Simulation summary

Y-Mg-Pd compound Y12Mg3Pd2 [I4/mmm] by r2SCAN => formation enthalpy -0.22 eV atom⁻¹
thallium tantalum oxide (TlTaO3) [Fd-3m] by HSE06 => formation enthalpy -2.31 eV atom⁻¹